Q: What does r2SCAN+rVV10 give for a single Nb atom adsorbed at the B step edge (triangular microfacet) of Ru(0001) (remark: this method missed its lab check on metal adatoms; the slab's magnetism may be an artefact)?
A: The energy change on adsorbing a free atom at the step's foot (negative if bound) is -7.312 eV.

Q: What does PBEsol + non-self-consistent spin-orbit coupling on rescaled r2SCAN geometries give for a freestanding 0.42-nm-thick (110)-oriented thin film of OsSi in Pm-3m (number of atomic layers: 2, T: 300 K, transport axis: [001]) (remark: not checked against measurements)?
A: The width-normalised Sharvin conductance GSh/W is 4.32 G₀/nm, the ballistic conductance per unit cross-sectional area is 0.805 ×10¹⁵ S/m², the ballistic conductance per unit area relative to bulk is 2.27 and the conductivity normalised by its bulk value at the same constant τ is 0.908.

Q: What does DD-PBE0 on HSE06 geometries give for Mn on Hf's site in HfSiO4 in I41/amd (charge -1, spin 2, about C2v symmetry, nucleus: O with 1 Si at 1.63 Å, 1 Mn at 2.10 Å and 1 Hf at 2.21 Å, 2.1 Å from the atom with the most spin, mean of 2 alike)?
A: The ¹⁷O isotropic hyperfine coupling constant is -7.96 MHz, the electron–nuclear dipolar coupling constant T for ¹⁷O (A∥ = A_iso + 2T) is -0.65 MHz and the Voronoi atomic spin population ρ is 0.021 electrons.

Task: estimate the HSE06 on r2SCAN geometries result for a Zn atom (bonded to 5 O; to 4 O without the defect; 3.70 Å from the defect) at an O vacancy holding one H (charge +1; as H on metal; the missing O was bonded to 2 Ga and 1 Zn; nearest metals Ga at 1.8 Å, Zn at 2.0 Å, Ga at 2.8 Å, Zn at 3.3 Å and Ga at 3.5 Å) in amorphous multicomponent oxide with In, Ga and Zn cations in a mole ratio of 1:3:2 (remark: such values missed their lab check; a learned potential made the glass; includes a lasting rearrangement of the glass).
Answer: zinc-67 quadrupolar coupling C_Q -20.1 MHz

Q: What does DFT-r2SCAN give for vacancy-mediated silver diffusion in TiRu in Pm-3m (Ti-site substitutional–vacancy pair, vacancy also on the Ti site)?
A: The Bader charge on Ag at the saddle point is -0.33 e, the local magnetic moment on Ag in the transition state is 0 Bohr magnetons, the defect relaxation volume in the saddle-point configuration is 1.5 Å^3, the nearest silver-ruthenium distance at the transition state is 2.73 Å and the nearest silver-titanium distance at the transition state is 2.97 Å.

Q: What does r2SCAN+rVV10 give for 4H-SiC(000-1) with each top C singly capped by H, 3.1 H per nm² of which are replaced by Cl (0.98 nm² supercell) (remark: on the hexagonally stacked one of this polytype's two terraces)?
A: The Q_Bader (mean, before modification) of surface C that ends up bonded to 1 added Cl is -2.19 e, the average Bader charge on surface C atoms with 1 added Cl, after surface modification is -1.94 e, the mean interatomic distance, prior to modification, along the C–Si back bonds that stay intact, for surface C binding 1 added Cl is 1.873 Å and the average backbond length to Si after the modification for surface C bound to 1 of the added Cl (intact backbonds only) is 1.885 Å.

Q: What does BEEF-vdW on rev-vdW-DF2 geometries give for an ordered monolayer of the carboxylic acid C13H10O2 (R-COOH → RCOO* + H*, R = biphenyl-4-yl, H* on a surface anion) on clean (-111) surface of monoclinic ZrO₂ (2.25 molecules per square nanometre, with 1 in the computational cell) (remark: this kind of calculation missed its lab check; such changes were mostly too negative)?
A: The Φ_coated − Φ_uncoated (step in E_vac at zero band bending) is -1.04 eV.

Q: What does DFT-r2SCAN give for Ag on W's site in W in Pm-3n (the lowest of the inequivalent sites)?
A: The Bader charge on Ag is -0.78 e, the local magnetic moment on Ag is 0 Bohr magnetons, the relaxation volume is -0.8 Å^3 and the shortest Ag-W interatomic distance is 2.84 Å.

Task: estimate the harmonic transition-state theory on r2SCAN+rVV10//rev-vdW-DF2 result for the reaction Cu(dmap)2* → Cu(dmap)* + dmap* on Al-terminated θ-CuAl2(001) precovered with 21.9 Cu per nm² (1.83 nm² cell, dmap: 1-dimethylamino-2-propoxide) (remark: the same calculation in rev-vdW-DF2 missed its lab check on clean surfaces' barriers; the surface itself rearranges; a bond is so stretched that an adsorbate may be little more than its pieces; the layer has a lower arrangement that the search missed; the saddle has no imaginary mode on a rigid slab; the layer rearranges into a lower form than its reference; the layer is metastable; may be too fast, as any rise to the separated fragments isn't counted).
Answer: log10(k1/s⁻¹), forward step, T = 200 °C 9.9, log10(k1/s⁻¹), forward step, T = 300 °C 10.3 and log10(k1/s⁻¹), forward step, T = 400 °C 10.6

Task: estimate the r2SCAN+rVV10 result for the etch step (*N)2ZrF2 + HF(g) → (*N)ZrF3 + *NH (HF breaking the Zr-N back bond; once the site has reacted with 1 HF; Zr in place of the reacting Si atom; the site also has a dative bond to *NH; the site also has a dative bond to *NH2) on β-Si₃N₄(0001) (NH₂: 6.0 nm⁻², NH: 6.0 nm⁻²) (cell area 1.50 nm²) (remark: not checked against measurements).
Answer: binding energy of the reactant to the surface (negative if bound) -0.86 eV and reaction energy from separated reactants to product -1.41 eV

Q: What does DFT-r2SCAN give for an O atom (bonded to 2 In and 1 Zn; 3.71 Å from the defect) at an O vacancy (charge +2; the missing O was bonded to 2 In and 1 Zn; nearest metals Zn at 2.3 Å, In at 2.3 Å, In at 2.8 Å, In at 3.1 Å and In at 3.2 Å) in amorphous multicomponent oxide with In, Ga and Zn cations in a mole ratio of 2:1:3 (remark: not checked against measurements; a learned potential made the glass; without the cell's charged background, about 0.2 eV higher per unit of positive charge; with the core hole its sign may differ)?
A: The O 1s binding energy shift in the initial-state approximation, relative to the O mean in the pristine film is -0.59 eV and the initial-state ΔBE(O 1s) vs. the same atom without the defect is -0.08 eV.

Task: estimate the rev-vdW-DF2 result for Zr(C2H4)Cp2Cl adsorbed on Al-terminated D023-ZrAl3(110).
Answer: shortest C-Al distance (adsorbate C, surface Al) 2.08 Å, shortest Cl-Al distance (adsorbate Cl, surface Al) 2.38 Å, length of the longest Zr-C bond within the adsorbed species 2.56 Å, r_max(C–C), adsorbate-internal bonds 1.49 Å and Zr–Cl bond distance in the adsorbate 2.73 Å